A defect pair of a hydrogen interstitial defect and magnesium at the zinc position (H_i–Mg_Zn) in zinc monoxide (charge +1) was studied in r2SCAN meta-GGA (remark: such values missed their lab check, which had only other elements), where its initial-state Zn 2p binding-energy shift from the perfect crystal (mean over 2 atoms 2.7 Å from the defect's centre) equals 0.64 eV, its initial-state Zn 2p binding-energy shift from the perfect crystal (one atom 2.9 Å from the defect's centre) equals 1.33 eV, its initial-state Zn 2p binding-energy shift from the perfect crystal (mean over 2 atoms 4.2 Å from the defect's centre) equals 0.28 eV, its initial-state Zn 2p binding-energy shift from the perfect crystal (one atom 4.8 Å from the defect's centre) equals 0.61 eV and its initial-state Zn 2p binding-energy shift from the perfect crystal (mean over 2 atoms 5.3 Å from the defect's centre) equals 0.60 eV.
Within r2SCAN meta-GGA, a defect pair of a gallium vacancy and tin at the gallium position (V_Ga–Sn_Ga) in monoclinic indium gallium zinc oxide (P2/m, monoclinic) (Ga and Zn ordered in rows, charge -2) (remark: such values missed their lab check, which had only other elements) is found to have an initial-state Zn 2p binding-energy shift from the perfect crystal (mean over 2 atoms 2.9 Å from the defect's centre, the lower in value of 2 sorts there) of -1.04 eV, an initial-state Zn 2p binding-energy shift from the perfect crystal (mean over 2 atoms 2.9 Å from the defect's centre, the higher in value of 2 sorts there) of -0.65 eV, an initial-state Ga 2p binding-energy shift from the perfect crystal (one atom 3.6 Å from the defect's centre) of -0.94 eV and an initial-state Zn 2p binding-energy shift from the perfect crystal (mean over 2 atoms 4.3 Å from the defect's centre) of -0.88 eV.